transition-state theory on optB88-vdW//r2SCAN+rVV10 gives the reaction O-H* + MoO2Cl2 → O-MoO2Cl* + HCl at a full inhibitor layer of acetic acid (bound by AcOH + OH* → C2H3O2* + H2O; 3.4 per nm²) on non-crystalline SiO<sub>2</sub> with 4.1 surface OH groups per square nanometer (cell footprint 1.45 nm², gas pressure set to 10 Pa) (remark: not checked against measurements; one patch of a glass that a learned potential made; the slab has a lower form; with estimated vibrations) a log10 of the net rate per site in s⁻¹, ignoring competing reactions (250 °C) of -6.3, a log10 of the net rate per site in s⁻¹, ignoring competing reactions (400 °C) of -5.1 and a log10 of the net rate per site in s⁻¹, ignoring competing reactions (550 °C) of -4.3.
RPBE//rev-vdW-DF2 predicts that adsorbed NiO(CH<sub>2</sub>CHCH<sub>2</sub>) on Ni(111) (remark: the same calculation in rev-vdW-DF2 missed its lab check) has a formation energy (against Ni(s), CH4(g), H2O(g) and H2(g)) of 4.41 eV.
LAK ΔSCF on r2SCAN geometries predicts that an O atom (neighbours Ga at 1.92 Å (which has 4 O), Ga at 1.99 Å (5 O), Ga at 2.02 Å (5 O); 2.51 Å from the defect) at interstitial H (charge -1; as H on metal; nearest metals Ga at 1.7 Å, Ga at 1.8 Å, Ga at 2.6 Å, Ga at 3.2 Å and Ga at 3.4 Å) in Ga<sub>2</sub>O<sub>3</sub> in the amorphous state (remark: not checked against measurements; a learned potential made the glass; usually not the lowest form at this charge; without the cell's charged background, about 0.2 eV higher per unit of positive charge) has a core-level O 1s binding-energy shift (relative to its element's mean in the defect-free film) of -1.40 eV.
transition-state theory on optB88-vdW//r2SCAN+rVV10 predicts that the reaction [C5H7O2]* + Mo(PhEt)2 → [C5H7O2]Mo(PhEt)* + PhEt (Mo(PhEt)2 = bis(ethylbenzene)molybdenum) at a full inhibitor layer of acetylacetone (enol) (bound by Hacac → C5H7O2* + ½ H2; 3.4 per nm²) on pristine (100) surface of TiN (cell footprint 1.78 nm², gas pressure set to 10 Pa) (remark: not checked against measurements; a higher saddle may lie on the way; from a constrained structure, not a true saddle; with estimated vibrations) has a Arrhenius activation energy of the reaction from the adsorbed state (250 °C) of 4.24 eV, a log10 of the rate constant of the reaction from the adsorbed state in s⁻¹ (250 °C) of -28.0 and a log10 of the reaction probability per collision (250 °C) of -39.0.
r2SCAN+rVV10 predicts that an unsupported (011) thin film of polar orthorhombic HfO<sub>2</sub> (space group Pmn21) with a thickness of 5 metal-atom layers (indexed with a = 3.4 Å, b = 5.1 Å, c = 3.8 Å, no adsorbates, positive and negative faces defined by the polarization of the unrelaxed slab) (remark: not checked against measurements) has an energy of the crystal that it was cut from relative to the bulk monoclinic (P21/c) phase of 109.9 meV per cation.
LAK on r2SCAN geometries gives a Zn atom (bonded to 4 O; 3.32 Å from the defect) at an O vacancy holding one H (charge +1; as H on metal; the missing O was bonded to 1 Ga and 2 Zn; nearest metals Zn at 2.1 Å, Ga at 2.2 Å, Zn at 2.5 Å, Zn at 3.3 Å and Ga at 3.8 Å) in low-density a-InGaZnO<sub>4</sub> model with ρ = 5.53 g·cm⁻³ (remark: such values missed their lab check; a learned potential made the glass; includes a lasting rearrangement of the glass) a quadrupole coupling C_Q of ⁶⁷Zn of 29.0 MHz.
CCSD(T)//ωB97X-D3(BJ) predicts that the gas-phase dissociative ionization e⁻ + BaMe → Ba + CH3⁺ + 2 e⁻ (remark: not checked against measurements) has a thermochemical threshold energy at 0 K of 11.50 eV.
r2SCAN+rVV10 gives a 4-atom Ta cluster on CH<sub>3</sub>-terminated Si(111), with one CH<sub>3</sub> per top-layer Si atom (remark: this method missed its lab check; reactions weren't searched for, so a lower one may exist) an energy of a form that breaks surface bonds, relative to the lowest intact form of -6.90 eV.
optB88-vdW//rev-vdW-DF2 gives SiHCl<sub>3</sub>* dissociation to SiCl<sub>3</sub>* + H* at the (0001) surface of ruthenium (remark: not checked against measurements) a reaction energy (each species adsorbed separately) of -1.94 eV.
LDA predicts that Hf<sub>0.5</sub>Zr<sub>0.5</sub>O<sub>2</sub>:Ge (Pca2₁, Ge on 6.25% of cation sites) (biaxially strained (+2%) (111) film, single Hf<sub>15</sub>Zr<sub>15</sub>Ge<sub>2</sub>O<sub>64</sub> SQS, coherent polarization reversal through the tetragonal structure) (remark: not checked against measurements; the tetragonal structure is distorted) has a switching barrier of 29.4 meV per formula unit, an energy of the reversed state relative to the start, with the dopants left in place of 17.0 meV per formula unit and a spontaneous polarization (half the charge switched along c) of 42.8 μC/cm².
HISS gives a Si DB (three C back bonds) with the DB atom replaced by B near the interface of SiO<sub>2</sub> on the (0001) and (000-1) faces of 4H-SiC (at a depth of 0.8 Å in 4H-SiC, measured from interface 1 between its Si face (0001) and SiO<sub>2</sub>) (remark: one site in one model; not checked against measurements) a passivation reaction energy (negative if exothermic) exchanging atoms with α-rhombohedral B and Si (Fermi level at mid-gap of 4H-SiC) of -0.28 eV.
r2SCAN+rVV10 predicts that Ag/β-Si<sub>3</sub>N<sub>4</sub>(0001) (single adatom, clean surface) (before reaction with the surface) (remark: this method missed its lab check; the surface is metastable, as it has a lower form) has a binding energy against the free atom (positive if bound) of 2.51 eV.
r²SCAN predicts that the hydrogen interstitial complexed with an oxygen interstitial in HfZrO<sub>4</sub> (#7) (polar orthorhombic phase, Hf and Zr in alternate (001) planes, charge +1, at a 3-fold site of O, C1 symmetry, local vibrational mode: the highest of 4, mainly a stretch of O-H) has an isotope shift of the harmonic wavenumber (D in place of the defect's H) of -987.6 cm-1, a harmonic H/D wavenumber ratio (D in place of the defect's H) of 1.375 and an isotope shift of the harmonic wavenumber (¹⁸O in place of ¹⁶O at an O 0.97 Å from the defect's H) of -11.4 cm-1.
r2SCAN on r2SCAN+rVV10 geometries predicts that the reaction Si-O + HCl → Si-Cl + H-O of one molecule with one Si-O bond in P-doped amorphous SiO2 (PSG) with eight Si atoms for every P atom (simulation cell Si<sub>32</sub>P<sub>4</sub>O<sub>74</sub>) (one site picked for a low-lying product, d(Si–O) = 1.63 Å, ∠Si–O–Si = 137°, attacked Si bound to 4 O, leaving O to 2 Si) (remark: barely checked against measurements; the glass is a bond-switching model; probably about 0.2 eV too low, to judge by coupled cluster on molecules; the starting state may be no true minimum) has an activation barrier (from the molecule's lowest state beside the bond) of 2.63 eV.
r²SCAN gives interstitial H in amorphous In-Ga oxide (In:Ga = 1:1) (charge -1, with H bonded to In at 1.89 Å, In at 1.96 Å, and 2.55 Å from the nearest O) (remark: a learned potential made the glass; this method's wavenumbers just missed their lab check) a highest harmonic wavenumber of H of 1475 cm-1 and a Bader charge of H of -0.47 e.
CCSD(T)//PBE0-D3(BJ) predicts that the gas-phase reaction Al(NMe2)2(OiPr) → Al(NMe2)2 + OiPr (remark: not checked against measurements) has a bond dissociation enthalpy at 298 K of 492.6 kJ/mol.
r2SCAN+rVV10 predicts that the reaction H* + H* → H2(g) (recombinative desorption) at the two atoms of the upper terrace's last dimer (Ge-H and Ge-H) on H-terminated Si(001)-(2×1) with rebonded SB steps (cell cross-section 4.73 nm² parallel to the surface) (remark: not checked against measurements) has a reaction energy (to the separated products) of 1.48 eV, a reaction energy (to the adsorbed products, before desorption) of 1.43 eV and a desorption energy of the gaseous product of 0.05 eV.
r2SCAN+rVV10 gives the reaction Mg* + N2H4(g) → Mg(N2H4)* at a top Mg atom (originally bonded to 5 Cl) on (10-14) facet of MgCl<sub>2</sub> (simulation cell with a 1.56 nm² cross-section parallel to the surface) (remark: not checked against measurements) a reaction energy of the ligand's uptake of -1.20 eV.
RPBE//rev-vdW-DF2 gives the reaction MoHCp(CO)3(g) + 5 O2(g) → Mo(s) + 5 CO2(g) + 3 CO(g) + 3 H2(g) (remark: this method missed its lab check, putting depositions too far uphill) an electronic reaction energy of -17.54 eV, a reaction free energy with each gas at 1 bar (200 °C) of -21.00 eV, a reaction free energy with each gas at 1 bar (300 °C) of -21.62 eV and a reaction free energy with each gas at 1 bar (400 °C) of -22.25 eV.
r2SCAN ΔSCF on r2SCAN+rVV10 geometries gives a surface Ir atom (bonded to 9 Ir, and to S of the adsorbate; 1.1 Å below the adsorbate-free surface's top heavy atom) beside intact adsorbed BuSH on Ir(111) with one fcc-bound O atom per four top-layer Ir atoms (2×2 periodicity) (adsorption density 0.98 nm⁻²) (remark: its lab check passed, but had no case like this) a core-level Ir 4f7/2 binding energy (from the Fermi level, calibrated to one measured line) of 60.49 eV, a core-level Ir 4f7/2 binding-energy shift (relative to the substrate's own line) of -0.32 eV, an initial-state part of the Ir 4f7/2 shift (relative to the substrate's own line) of -0.48 eV and a final-state (screening) part of the Ir 4f7/2 shift (relative to the substrate's own line) of 0.16 eV.
r2SCAN+rVV10 gives NH2 adsorbed on a free monolayer of WSe2 (coverage 0.66 per nm², intact) a shortest nonbonded distance from adsorbate N to surface Se of 2.87 Å and a largest change in N-H bond length on adsorption of 0.001 Å.
r²SCAN predicts that bismuth on the indium site in bixbyite In<sub>2</sub>O<sub>3</sub> (lowest-energy structure taken separately for each charge) (remark: not checked against measurements) has a lowest principal value of the elastic dipole (positive if it expands the crystal) (charge 0) of 8.2 eV, a middle principal value of the elastic dipole (positive if it expands the crystal) (charge 0) of 10.3 eV and a highest principal value of the elastic dipole (positive if it expands the crystal) (charge 0) of 11.6 eV.
TASK on r2SCAN geometries predicts that R3m InGaZnO<sub>4</sub> with 11.1% of the In atoms replaced by Ti (1.4×10²¹ cm⁻³) (crystal with separate Ga and Zn layers, neutral dopants in a periodic supercell, undoped r2SCAN lattice parameters, without SOC) (remark: not checked against measurements; one dopant per cell can't show mixed charge states; dopant states pin the Fermi level, so the carrier count is an estimate) has a number of free electrons per dopant of 0.24.